Formula  Symmetry  System  Theory  Result
L10 FePt  P4/mmm  -  LDA  wavenumber of the lowest-lying optical phonon at the Brillouin zone centre (negative if imaginary) 170.1 1/cm
BaMgGa  P4/nmm  -  AM05  density of states within about 0.2 eV of the Fermi energy 0.757 states/eV per atom
CuTi2As3  P-4m2  -  N12  density of states within about 0.2 eV of the Fermi energy 0.550 states/eV per atom
Li4RaSb2  R-3m  biaxially strained by -0.5% in the (0001) plane  PET-MAD-S 1.6 (machine-learned potential)  wavenumber of the lowest-lying optical phonon at the Brillouin zone centre (negative if imaginary) 45.60 1/cm